DFT results

GaIn3TeS3 in Pm, no. 6, +1% biaxial strain parallel to (001) by vdW-DF-cx -> computed bandgap energy 1.17 eV
Mg7Se5Te2 in R3m, no. 160, -1% strain applied along the [11-20] axis by HSE06 hybrid DFT -> computed bandgap energy 2.39 eV
Al4GaBP6 in Cm, no. 8, +1% strain applied along the [010] axis by evGW0@r2SCAN -> computed bandgap energy 2.05 eV
Al4In2LuY in P4/mmm, no. 123 by HSE12s -> computed bandgap energy 0.00 eV
β-TaNO, +0.75% shear, axes [001] and [010] by HSE06 hybrid DFT -> computed bandgap energy 3.17 eV; vs experimental value: unstrained TaNO (P21/c): band gap = 2.5 eV
CdSc2O4 in Fd-3m, at 4 GPa by HSE06 hybrid DFT -> computed bandgap energy 4.59 eV
Mg2C3 in Pnnm, no. 58, -1% biaxial strain parallel to (001) by rSCAN -> computed bandgap energy 2.09 eV
SnGe2STe2 in P-3m1, at 2 GPa by r2SCAN-L -> computed bandgap energy 0.00 eV
AuFeZr2 in Pmc21, no. 26 by PBEsol+DMFT -> computed bandgap energy 0.00 eV
TlRb2As in Amm2, no. 38, fixed Cs2TlAs cell by rSCAN -> computed bandgap energy 0.38 eV
TaCoSe5 in Cmcm, +2.25% uniaxial strain along [100] by HSE06 hybrid DFT -> computed bandgap energy 0.00 eV
La3SnN2 in I4/mmm, at 1 GPa by HSE06 hybrid DFT -> computed bandgap energy 0.00 eV
Ag3Rb3As2 in R-3m, no. 166 by PBE0@PBE -> computed bandgap energy 2.63 eV
La5CSe4 in I4, no. 79 by AM05 -> computed bandgap energy 0.00 eV
Ni2Fe7 in P-3m1, no. 164, +3.6% (0001) biaxial strain, out-of-plane dimension fixed by DFT (PBEsol) -> computed bandgap energy 0.00 eV
Mg3TeSe2 in Immm, no. 71 by RS-DDH -> computed bandgap energy 1.60 eV